Calculated properties

LaLuAl2O6 (P-3m1) by r²SCAN → electron effective mass 0.40 m_e
trigonal SnO2 (P3_121, trigonal), biaxially strained by +1% in the (10-10) plane, cell otherwise fixed by GGA-PBEsol → electron effective mass 0.33 m_e; vs experimental value: unstrained SnO2 (P42/mnm): electron mass 0.3 m_e (density-of-states)
hexagonal Ga3AlB2N6 (P-6m2, hexagonal) by r2SCAN+D3(BJ) → electron effective mass 0.36 m_e
rhombohedral KO3Br (R3m, rhombohedral), ε_biax = -1% in the (0001) plane by PBE+D3 → electron effective mass 0.69 m_e
orthorhombic ScYAlN3 (Imm2, orthorhombic) by r2SCAN+rVV10 (remark: doubtful) → electron effective mass 0.32 m_e
zinc-blende AlAs (F-43m, cubic), biaxially strained by +1.6% in the (110) plane, cell otherwise fixed by RPBE → electron effective mass 0.09 m_e; vs experimental value: unstrained AlAs (F-43m): electron mass 0.35 m_e (density-of-states, approximate)
rhombohedral B5AlN6 (R3, rhombohedral) by LDA → electron effective mass 0.44 m_e
trigonal BaMg2P2 (P-3m1, trigonal), ε_biax = +0.75% in the (0001) plane by GGA-PBEsol → electron effective mass 0.38 m_e
triclinic InAl2GaP3Sb (P1, triclinic), in the InAl2GaAs3Sb lattice by r²SCAN → electron effective mass 0.11 m_e
trigonal MgZn2S3 (P3m1, trigonal) by GGA-PBEsol → electron effective mass 0.19 m_e
monoclinic InGa3Al2Sb6 (Cm, monoclinic) by GGA-PBE → electron effective mass 0.04 m_e
YSc3B4O12 (R32) by GGA-PBEsol (remark: doubtful) → electron effective mass 5.55 m_e
Cd2SSe (R3m) by LDA → electron effective mass 0.06 m_e
trigonal In4TeSe2S (P3m1, trigonal) by PBE+D3(BJ) (remark: doubtful: the gap is so narrow that the bands may be inverted) → electron effective mass 0.07 m_e
tetragonal Rb3Ca2Cl7 (I4/mmm, tetragonal) by r2SCAN+rVV10 → electron effective mass 0.45 m_e
orthorhombic WMoO6 (Cmmm, orthorhombic) by r²SCAN → electron effective mass 0.26 m_e
monoclinic ZrPtS4 (C2/m, monoclinic) by rVV10 → electron effective mass 0.39 m_e
trigonal Pd3P2S8 (P-3m1, trigonal), +3% [1-100] uniaxial strain by rev-vdW-DF2 → electron effective mass 1.02 m_e
monoclinic LaScSi2O7 (C2, monoclinic) by GGA-PBE → electron effective mass 2.47 m_e
rhombohedral InGa2AlO6 (R3, rhombohedral) by WC → electron effective mass 0.23 m_e
tetragonal CsPbBrCl2 (P4/mmm, tetragonal), +2.25% [001] uniaxial strain, lateral dimensions fixed by GGA-PBEsol → electron effective mass 0.22 m_e
trigonal Ga6PAs5 (P3m1, trigonal), biaxially strained by +2.4% in the (10-10) plane, cell otherwise fixed by r²SCAN → electron effective mass 0.05 m_e
In3GaO6 (R3), +3.38% shear strain between [0001] and [11-20] by PBE+D3(BJ) → electron effective mass 0.15 m_e
monoclinic Pb4SSe2Te (C2/m, monoclinic), -1% [010] uniaxial strain by GGA-PBE → electron effective mass 0.12 m_e
cubic K4SnS4 (P-43m, cubic) by GGA-PBE → electron effective mass 0.42 m_e
LaSc2BiO6 (R3) by r2SCAN+D3(BJ)-ATM → electron effective mass 0.67 m_e
rhombohedral Ge3Si3N8 (R3, rhombohedral) by vdW-DF-cx → electron effective mass 0.39 m_e
HfZrGe2O8 (C2/m) by r2SCAN+D3(BJ) → electron effective mass 1.01 m_e
fergusonite YNbO4 (C2/c), +0.75% uniaxial strain along [001] by GGA-PBEsol (remark: doubtful) → electron effective mass 1.34 m_e
Al4N3Cl3, atomically thin sheet by GGA-PBE → electron effective mass 0.49 m_e
monoclinic GeSi3 (Cm, monoclinic), -0.75% [100] uniaxial strain by LDA → electron effective mass 0.27 m_e
Al3GaO6 (Cm), -1.5% biaxial strain in the (010) plane by PBE+D3(BJ) → electron effective mass 0.37 m_e